Computed values

Cs4HF3 in Pm-3m, cubic, Cl_F, 1 in 12 by PBEsol → substitutional energy 1.6 eV
Li2FeBr4 in Cmmm, orthorhombic, Cr_Fe, 1 in 4 by r²SCAN+rVV10 → substitutional energy -0.7 eV
Hf4FePt in P4/mcc, Al substituting for Fe, 1 in 4 by MACE-MPA-0 (machine-learned potential) → substitutional energy 0.3 eV
Ba3GaO5 in I4/mcm, tetragonal, F_O (14-fold site), 1 in 20 by HSE06 (remark: doubtful: it includes the strain energy of another functional's geometry) → substitutional energy -4.8 eV
HgZnSe2 in P3m1, trigonal, Cd_Zn (site 4 of 4), 1 in 12 by r²SCAN → substitutional energy 0.1 eV
Fe4Co3Pd in I4/mmm, tetragonal, Rh_Co (next to 4 Co and 8 Fe), 1 in 12 by HSE06 (remark: doubtful: it includes the strain energy of another functional's geometry) → substitutional energy -0.8 eV
chalcopyrite CdGeAs2 in I-42d, tetragonal, Ca_Cd, 1 in 10 by LDA (remark: doubtful: it includes the strain energy of another functional's geometry) → substitutional energy -1.1 eV
HfNbTe4 in P-3m1, trigonal, Al_Nb, 1 in 4 by MACE-MPA-0 (machine-learned potential) (remark: doubtful: it includes the strain energy of another functional's geometry) → substitutional energy 0.9 eV
V2Pt2SSe7 in Pm, Te substituting for Se (site 2 of 7), 1 in 14 by PET-OMat-S (machine-learned potential) (remark: doubtful: it includes the strain energy of another functional's geometry) → substitutional energy 0.4 eV
Ba5Nb4O15 in P-3m1, Ru substituting for Nb (6-fold site), 1 in 4 by PBEsol → substitutional energy 6.8 eV
Zn2In2S5 in R3m, rhombohedral, Cd_Zn (site 1 of 2), 1 in 8 by optB88-vdW (remark: doubtful: it includes the strain energy of another functional's geometry) → substitutional energy 0.5 eV
δ-WN in P-6m2, Se substituting for N, 1 in 18 by PBEsol → substitutional energy 4.3 eV
BaPt2P3 in P21/c, monoclinic, Co_Pt (site 1 of 3), 1 in 8 by PBEsol → substitutional energy 1.3 eV
MgHf4Se8 in R-3m, rhombohedral, W_Hf (site 1 of 2), 1 in 8 by PBEsol → substitutional energy 3.5 eV
Ca2BiS in R-3m, O substituting for S, 1 in 7 by r²SCAN+D3(BJ)-ATM (remark: doubtful: it includes the strain energy of another functional's geometry) → substitutional energy -1.0 eV
RhCoCu2Al6 in P3m1, trigonal, Ge_Al (next to 6 Al, 1 Co, 1 Cu and 3 Rh), 1 in 18 by r²SCAN → substitutional energy 0.6 eV
YPdZn4 in F-43m, cubic, Ta_Y, 1 in 4 by OFR2 (remark: doubtful: it includes the strain energy of another functional's geometry) → substitutional energy 2.0 eV
MoRu2Ni in P4/mmm, tetragonal, Co_Ru, 1 in 16 by PBEsol → substitutional energy 0.1 eV
LiHAlPO5 in P-1, Pb substituting for Al (site 1 of 2), 1 in 4 by HSE06 → substitutional energy 7.9 eV
La2Si2O7 in P1, triclinic, Cl_O (site 11 of 14), 1 in 28 by SevenNet-0 (machine-learned potential) → substitutional energy 3.5 eV
Cs2CuBrCl6 in I4/mmm, tetragonal, Se_Br, 1 in 4 by r²SCAN → substitutional energy -0.4 eV
Ge9Si7 in P3m1, trigonal, In_Ge (site 6 of 9), 1 in 27 by PET-OMat-S (machine-learned potential) → substitutional energy 1.0 eV
L12 TaRh3, Mo_Ta, 1 in 8 by r²SCAN → substitutional energy 1.7 eV
CaBi2O4 in C2/m, monoclinic, Mg_Bi, 1 in 8 by r²SCAN → substitutional energy -0.9 eV
Sc3Pt7Si4 in P-1, triclinic, Hf_Sc (16-fold site), 1 in 6 by PBEsol → substitutional energy 0.8 eV
Zr2IrP in P-1, Ti substituting for Zr (next to 3 Ir and 4 P), 1 in 16 by r²SCAN+SOC (remark: doubtful: it includes the strain energy of another functional's geometry) → substitutional energy 0.6 eV
Ca6Sn2NS in Fm-3m, cubic, In_Sn, 1 in 8 by MS-B86bl (remark: doubtful: it includes the strain energy of another functional's geometry) → substitutional energy 0.9 eV
B20 CoSi, Fe_Si, 1 in 16 by PBEsol → substitutional energy 2.0 eV
Co2HfSi2 in I4/mmm, Zr substituting for Hf, 1 in 5 by optPBE-vdW (remark: doubtful: it includes the strain energy of another functional's geometry) → substitutional energy -0.3 eV
MgZnGaAl2 in I4mm, Pb substituting for Mg, 1 in 5 by LDA (remark: doubtful: it includes the strain energy of another functional's geometry) → substitutional energy 0.7 eV
NbW3Se5Te3 in P3m1, trigonal, P_Se (site 3 of 5), 1 in 15 by r²SCAN+rVV10 → substitutional energy 1.2 eV
Ir3Ni4 in I4/mmm, Pt substituting for Ir (next to 8 Ir and 4 Ni), 1 in 15 by OFR2 (remark: doubtful: it includes the strain energy of another functional's geometry) → substitutional energy 0.1 eV